Simulation summary

Formula & Symmetry & Functional & Result \\
\hline
LaZnGaAl2 & I-4m2 & r²SCAN & wavelength at the reflectance minimum 510 nm; minimum reflectance of the dip 58 % \\
C18H16BrNO2 & P-1 & r2SCAN+rVV10 shifted to the HSE06 gap & threshold energy for direct absorption of 1 per micrometer 3.74 eV; calculated excess of the optical onset over the energy gap 0.01 eV; threshold energy for direct absorption of 10 per micrometer 4.13 eV; direct contribution to the absorption coefficient at 589 nm 0.00 per μm; ideal PCE at 0.5 μm absorber thickness (direct transitions only) 0.4 % \\
AgPdF4 & P21/c & r²SCAN & Pd–F nearest-neighbor distance 1.95 angstrom; Ag–F nearest-neighbor distance 2.25 angstrom \\
Cu4MgGa2Al2O4(AsO4)4 & P1 & r2SCAN+U & μ_0M_s 0.052 T; spin polarization at the Fermi level -100 % \\
Y4Ni3Rh & Pmm2 & r²SCAN & electric field gradient V_zz at Rh 4.83 ×10²¹ V/m²; electric field gradient asymmetry η at the rhodium nucleus 0.08 \\
BaVO3Cl & Pnma & r²SCAN & m_h* along b 1.3 m₀; hole effective mass along c 16 m₀ \\
K2MnGeCl6 & P-1 & r2SCAN+U+rVV10 & calculated minimum direct band gap 3.25 eV \\
RbTlHgBr4 & P21/m & r2SCAN+rVV10 & hull distance 33 meV/atom; cohesive energy of the solid 2.48 eV atom⁻¹; mass density 5.53 g/cm3; SOC-corrected formation energy -1.044 eV atom⁻¹ \\